Calculated properties

rev-vdW-DF2 predicts that Ge2SSe (space group Pmn2_1) (under biaxial strain of +3% in the (010) plane, other dimensions fixed) has a mean distance to the nearest neighbour of 2.506 Å, a shortest distance from Ge to its first shell of neighbours of 2.435 Å and a longest distance from Ge to its first shell of neighbours of 2.615 Å.
DFT (PBEsol) predicts that Mg2Sn3O5 (space group I-4m2) (on the lattice of Mg2Zn3O5) has a mean distance to the nearest neighbour of 1.921 Å and a mean distance from the Sn site to its 4 nearest neighbours of 2.111 Å.
DFT (PBE) gives a 2D sheet of Cd3GeSSe2Te a mean distance to the nearest neighbour of 2.722 Å, a height between the outermost atoms of 3.589 Å, a lattice constant a of 3.986 Å, a lattice constant b of 7.873 Å and a mean distance from the Cd site to its 5 nearest neighbours of 2.841 Å.
DFT (PBE) gives Fe3Co2Ni (space group P2/m) (+2% biaxial strain in the (100) plane, other dimensions held) a mean distance to the nearest neighbour of 2.471 Å, a shortest distance from Co to its first shell of neighbours of 2.454 Å and a longest distance from Co to its first shell of neighbours of 2.981 Å.